{"compound": "single Co adatom on Cu(111) with In in a quarter of its top layer", "method": "transition-state theory on r2SCAN+rVV10", "remark": "not checked against measurements; a lower route may have been missed; the added element's arrangement is assumed; the prefactor is assumed, and may be tenfold off", "kex per path, adatom ↔ surface atom (T = 25 °C) [s⁻¹]": 0.00032, "kex per path, adatom ↔ surface atom (T = 100 °C) [s⁻¹]": 0.52, "kex per path, adatom ↔ surface atom (T = 250 °C) [s⁻¹]": 2400, "kex per path, adatom ↔ surface atom (T = 400 °C) [s⁻¹]": 260000}
{"compound": "SiO2(101) surface in the α-cristobalite phase with a silanol number of 4.9 OH/nm² (single silanols)", "system": "etch step (*O)3SiH + H2O(g) → (*O)3Si(OH) + H2(g) (H2O replacing H), in-plane cell area of 1.63 nm²", "method": "transition-state theory on rev-vdW-DF2//r2SCAN+rVV10", "remark": "r2SCAN+rVV10 missed its lab check on barriers", "decadic logarithm of the barrier-crossing frequency per vacant site in s⁻¹ from the gas at 1 Torr and 25 °C": -16.1, "decadic logarithm of the barrier-crossing frequency per vacant site in s⁻¹ from the gas at 1 Torr and 250 °C": -8.4, "decadic logarithm of the barrier-crossing frequency per vacant site in s⁻¹ from the gas at 1 Torr and 600 °C": -4.2, "log10 of the rate constant in s⁻¹ for passage from the adsorbed state through the TS at 25 °C": -15.6, "log10 of the rate constant in s⁻¹ for passage from the adsorbed state through the TS at 250 °C": -3.6, "log10 of the rate constant in s⁻¹ for passage from the adsorbed state through the TS at 600 °C": 2.7}
{"compound": "Ni(CH2CHCH2)* → Ni(CH2CCH2)* + H* on the Si-terminated NiSi2(111) surface", "method": "harmonic transition-state theory on RPBE//rev-vdW-DF2", "remark": "the barrier may be too low, as DFT didn't follow the whole path", "200 °C forward rate constant, log10(k/s⁻¹)": -2.7, "300 °C forward rate constant, log10(k/s⁻¹)": 0.2, "400 °C forward rate constant, log10(k/s⁻¹)": 2.2, "log10 kb (s⁻¹ per site, unit coverages) at 300 °C": 7.1}
{"compound": "in-layer Ga interstitial in free-standing GaSe monolayer", "method": "r2SCAN+rVV10", "remark": "the same atoms are lower as another defect; not checked against measurements", "binding energy of the free neutral atom to the sheet (positive if bound) [eV]": 0.21}
{"compound": "Al(CH3CH(CH2)CH3)Br* → AlBr* + CH3CH(CH2)CH3* on the Al-terminated Al3Ti(110) surface", "method": "harmonic transition-state theory on optB88-vdW//rev-vdW-DF2", "remark": "the same calculation in rev-vdW-DF2 missed its lab check on barriers", "200 °C forward rate constant, log10(k/s⁻¹)": 7.7, "300 °C forward rate constant, log10(k/s⁻¹)": 8.5, "400 °C forward rate constant, log10(k/s⁻¹)": 9.0, "log10 kb (s⁻¹ per site, unit coverages) at 300 °C": 12.5}
{"compound": "gaseous OsO", "method": "ωB97M-V//PBE0-D3(BJ)", "remark": "spin-orbit coupling is treated only roughly; a ground state's spin is unsure", "spin multiplicity of the lowest-energy spin state": 5}
{"compound": "the gas-phase oxidative addition Ir(acac)(CO)2 + CH3OH → IrH(CH3O)(acac)(CO)2", "system": "acac: acetylacetonate", "method": "ωB97X-D3(BJ)", "ΔrS(298 K, 1 bar) [J/(mol K)]": -165.1, "zero-point energy correction to the reaction enthalpy [kJ mol⁻¹]": -0.2}
{"compound": "a-InGaZnO (In:Ga:Zn = 1:2:1)", "system": "In atom (neighbours O at 2.06, 2.09, 2.10, 2.13, 2.30 and 2.62 Å; nearest metal Ga at 2.95 Å; 4.78 Å from the defect) at an O vacancy (charge +1; the missing O was bonded to 1 In, 2 Ga and 1 Zn; nearest metals Ga at 1.8 Å, In at 1.9 Å, Ga at 2.1 Å, Zn at 2.5 Å and Zn at 3.5 Å)", "method": "HSE06 on r2SCAN geometries", "remark": "a learned potential made the glass; this form is never the stable one in HSE06", "s-projected atomic spin population (PAW sphere) [electrons]": 0.001, "p-orbital spin population in the atom's PAW sphere [electrons]": 0.001, "d-orbital spin population in the atom's PAW sphere [electrons]": 0.000}
{"compound": "gaseous PCl2(OiPr)", "system": "name: dichloro(isopropoxy)phosphine", "method": "ωB97X-D3(BJ)", "zero-point energy [eV]": 2.820}
{"compound": "the gas-phase dissociative ionization e⁻ + SiH2BrI → SiHBrI⁺ + H + 2 e⁻", "method": "PBE0-D3(BJ)//ωB97X-D3(BJ)", "remark": "not checked against measurements", "thermodynamic threshold (T = 0 K) [eV]": 11.11}
{"compound": "gaseous B(vinyl)Cl2", "system": "name: dichloro(vinyl)borane", "method": "ωB97M-V//ωB97X-D3(BJ)", "remark": "not checked against measurements", "ionisation energy (vertical) [eV]": 10.72, "AIE [eV]": 10.12, "EA (vertical) [eV]": 0.31, "adiabatic EA [eV]": 0.66, "vertical detachment energy of the anion [eV]": 0.86}
{"compound": "single aluminum atom adsorbed on the La-terminated (331) facet of Al2La in the C15 phase", "system": "non-reconstructed surface, lowest-γ termination", "method": "GGA-PBEsol", "remark": "not checked against measurements; this ideal face wouldn't be stable in equilibrium", "ΔEf^eff vs. stoichiometric bulk at 300 °C [eV]": -0.20}
{"compound": "zinc-blende AlAs", "space_group": "F-43m", "system": "substitutional H impurity at the As site, zero net charge, vacancy-interstitial-type complex with hydrogen off-center, concentration 1x10^20 cm^-3", "method": "r2SCAN + T-matrix and Boltzmann transport", "remark": "this method missed its lab check", "average inverse phonon lifetime due to defects at 0.5 THz [ns⁻¹]": 0.085, "average inverse phonon lifetime due to defects at 1 THz [ns⁻¹]": 1.6, "average inverse phonon lifetime due to defects at 1.5 THz [ns⁻¹]": 13, "average inverse phonon lifetime due to defects at 2 THz [ns⁻¹]": 69, "average inverse phonon lifetime due to defects at 3 THz [ns⁻¹]": 76, "average inverse phonon lifetime due to defects at 4 THz [ns⁻¹]": 93}
{"compound": "HfO2 on GaN(0001)", "system": "N atom (bonded to 1 H at 1.01 Å and 3 Ga at 1.95 to 1.98 Å; 1.1 Å into the GaN from the interface at the N face (000-1) of GaN) in a stack", "method": "HSE06 ΔSCF", "remark": "atoms' shifts narrowly missed their lab check; one small model of the interface", "N 1s binding energy shift relative to the average inside the GaN layer [eV]": 0.74}
{"compound": "clean ruthenium (0001) surface", "system": "reaction Ru(tmm)(CO)3 → Ru(tmm)(CO)2* + CO* (Ru(tmm)(CO)3 = tricarbonyl(trimethylenemethane)ruthenium) at a full inhibitor layer of methanethiol (bound by MeSH → CH3S* + ½ H2; 6.3 per nm²), less one molecule per cell,, supercell area of 1.57 nm²", "method": "rev-vdW-DF2//r2SCAN+rVV10", "remark": "not checked against measurements; the inhibitors move aside, over an unknown barrier; the top may be a constrained point on the way into the layer", "ETS − E(separated reactants) [eV]": 0.90, "change in transition-state energy on inhibition, inhibited minus uninhibited, most favourable site on each surface [eV]": 4.24}
{"compound": "F dopant at the O site of amorphous In-Zn-O with cation ratio In:Zn = 2:1", "system": "O site with initial bond lengths O–In 2.11, 2.14, 2.16 Å and O–Zn 2.39 Å, Fermi level at the CBM, chemical potentials from ½F2 and ½O2", "method": "DD-PBE0", "remark": "a learned potential made the glass; not checked against measurements; one site in one model; includes a lasting rearrangement of the glass", "formation energy of the defect in the -1 charge state [eV]": -0.22}
{"compound": "clean Si-Co-Si trilayer-terminated CoSi2(111)", "system": "O atom (in CO; bonded to C) of reacted Mo(CO)6 (split into C5MoO5 (on Co and Si) and CO (on Co)), areal coverage of 0.91 per square nanometer", "method": "r2SCAN on r2SCAN+rVV10 geometries", "remark": "other products may be lower", "atoms-in-molecules (AIM) charge on O in the ground state [e]": -1.14, "Q_Bader of O (final state, incl. core-hole charge) [e]": -0.72, "extra electrons in the adsorbate's Bader volumes with the core hole relative to the ground state (overestimate of charge transfer)": 0.98}
{"compound": "TiN", "space_group": "Fm-3m", "system": "under a constant hydrostatic pressure of 4 GPa, in tension along [111], other stresses relaxed, stress and strain counted from the hydrostatic state", "method": "r²SCAN", "remark": "past the first instability in r2SCAN", "Cauchy stress at 17.5% tensile strain [GPa]": 71.4, "Cauchy stress at 20% tensile strain [GPa]": 79.5, "Cauchy stress at 22.5% tensile strain [GPa]": 86.8, "Cauchy stress at 25% tensile strain [GPa]": 93.3, "Cauchy stress at 27.5% tensile strain [GPa]": 99.2, "Cauchy stress at 30% tensile strain [GPa]": 104.5}
{"compound": "the gas-phase dissociation GaMe(nBu) → GaMe + nBu", "method": "PBE0-D3(BJ)//ωB97X-D3(BJ)", "remark": "not checked against measurements", "BDE(0 K) [eV]": 1.27}
{"compound": "single gas-phase pair of neutral Sr atoms", "system": "lowest state found, E(AB) − E(A) − E(B)", "method": "scalar-relativistic LDA", "remark": "not checked against measurements", "E_int at R = 3.5 Å [eV]": 0.207, "E_int at R = 3.75 Å [eV]": -0.063, "E_int at R = 4 Å [eV]": -0.200}
{"compound": "tetragonal (P42/nmc) HfO2 with Sr on 3.12% of the cation sites and compensating vacancies on 1.56% of the O sites", "system": "clamped to the polar phase's (111) plane at +3% biaxial strain, in its own lowest orientation, one quasi-random Hf31SrO63 cell", "method": "r2SCAN+rVV10", "remark": "the tetragonal cell is distorted, and is tetragonal only on average", "density [g/cm³]": 10.055, "effective polar-mode frequency [1/cm]": 269}
{"compound": "CoSi", "space_group": "P213", "system": "free-standing 1.31 nm thick (100) film, 24 atomic layers, both faces Co/Si-terminated and cut 0.87 Å above the next Co/Si layer, 300 K, current along the more conductive in-plane <100> axis", "method": "RPBE on rescaled r2SCAN geometries", "remark": "not checked against measurements; functionals differ widely on its moments", "ballistic conductance per unit width at E − EF = -0.2 eV [G₀/nm]": 4.56, "ballistic conductance per unit width at E − EF = -0.1 eV [G₀/nm]": 4.44, "ballistic conductance per unit width at E − EF = +0.1 eV [G₀/nm]": 4.58, "ballistic conductance per unit width at E − EF = +0.2 eV [G₀/nm]": 4.13}
{"compound": "gas-phase dissociative ionization e⁻ + toluene → CH2Ph⁺ + H + 2 e⁻", "method": "B2GP-PLYP-D3(BJ)//ωB97X-D3(BJ)", "remark": "this method's mean absolute error is over its lab check's limit", "thermodynamic threshold (T = 0 K) [eV]": 10.88}
{"compound": "bare MgO (100) substrate", "system": "Si atom (bonded to 3 H and N; one of 2 alike) of intact adsorbed trisilylamine, areal coverage of 0.71 per square nanometer", "method": "r2SCAN ΔSCF on r2SCAN+rVV10 geometries", "remark": "not checked against measurements; at best metastable, as a reacted form is lower", "Si 2p3/2 binding energy shift relative to Si bonded to 3 H and N in gas-phase SiH3(NSi2H6) [eV]": -1.56, "initial-state part of the Si 2p3/2 shift (relative to Si bonded to 3 H and N in gaseous SiH3(NSi2H6)) [eV]": -0.46, "final-state (screening) part of the Si 2p3/2 shift (relative to Si bonded to 3 H and N in gaseous SiH3(NSi2H6)) [eV]": -1.10}
{"compound": "free-standing (001) slab of tetragonal (P42/nmc) HfO2 with 6 cation layers", "system": "hkl in the 3.6 × 3.6 × 5.2 Å cell setting, 2 NH3/25 Å² adsorbed on each face", "method": "HSE06 on r2SCAN+rVV10 geometries", "remark": "not checked against measurements", "parent bulk phase energy with the monoclinic (P21/c) bulk set to zero [meV per cation]": 154.7}
{"compound": "wurtzite GaN", "space_group": "P63mc", "system": "Fe on Ga's site next to a vacancy of N, charge +1, spin 5/2, about Cs symmetry, nucleus: Ga with 4 N at 1.94 to 1.95 Å, 3.19 Å from the atom with the most spin, mean of 2 alike", "method": "HSE06", "remark": "the isotropic part lacks core polarization", "smallest-magnitude principal value of the ⁶⁹Ga hyperfine tensor [MHz]": 6.52, "middle principal value of A(⁶⁹Ga) by magnitude [MHz]": 7.21, "⁶⁹Ga A-tensor eigenvalue of largest magnitude [MHz]": 10.6}
{"compound": "wurtzite Al0.67Sc0.33N alloyed with La at 16.7% of the cation sites", "system": "(0001)-oriented film at +1% epitaxial strain, biaxial, one Al24Sc16La8N48 special quasirandom structure, uniform switching through the hexagonal layered (h-BN-type) phase", "method": "HSE06 on r2SCAN+rVV10 geometries", "remark": "not checked against measurements", "ΔEsw (switching barrier) [meV per formula unit]": 215.8}
{"compound": "reaction CHCHC* → CHC* + CH* on Si/Ti-terminated C54-TiSi2(131) (axes a < b < c)", "method": "RPBE//rev-vdW-DF2", "barrier height from the adsorbed reactant to the transition state [eV]": 1.18}
{"compound": "gas-phase dissociative ionization e⁻ + GaMe2 → GaMe + CH3⁺ + 2 e⁻", "method": "r2SCAN-D4//ωB97X-D3(BJ)", "remark": "not checked against measurements", "thermodynamic threshold (T = 0 K) [eV]": 11.57}
{"compound": "bare α-Al2O3(0001)", "system": "Si atom (bonded to 2 H and 2 N, and to O of the surface) of intact adsorbed SiH2(NEt2)2, coverage 0.73 per nm²", "method": "HSE06 ΔSCF on r2SCAN+rVV10 geometries", "remark": "its lab check passed, but had no case like this; partly dissociated, with a bond stretched by over 18%", "Si 2p3/2 core ionization energy (relative to the vacuum level of the surface with no adsorbate, calibrated using one experimental peak) [eV]": 106.56}
{"compound": "anatase TiO2 with 2 In for Ti and 1 W for Ti in 8 formula units", "system": "lowest arrangement found, stress-free, space group P1", "method": "r2SCAN+rVV10", "remark": "not checked against measurements", "effective CN of In atoms": 5.9, "maximum displacement d_max of In from its ideal site [angstrom]": 0.08, "mean distance between tungsten and its coordinating neighbours [angstrom]": 1.901, "minimum bond length around W [angstrom]": 1.852, "effective CN of W atoms": 5.8, "maximum displacement d_max of W from its ideal site [angstrom]": 0.09}
{"compound": "a-InGaZnO (In:Ga:Zn = 3:1:2)", "system": "O atom (bonded to 1 In, 1 Ga and 1 Zn; 2.91 Å from the defect) at an O vacancy holding one H (charge +1; as H on metal; the missing O was bonded to 3 In and 1 Zn; nearest metals Zn at 2.0 Å, In at 2.2 Å, In at 2.5 Å, In at 2.5 Å and In at 3.6 Å)", "method": "LAK on r2SCAN geometries", "remark": "such values missed their lab check; a learned potential made the glass", "electric quadrupole coupling constant C_Q of the O-17 nucleus [MHz]": -3.14}